Computed values

MACE-MPA-0 (machine-learned potential) run on theta-CuGa2 in P4/mmm, No. 123 finished: softest optical mode frequency at q = 0 (negative if unstable) = 71.95 1/cm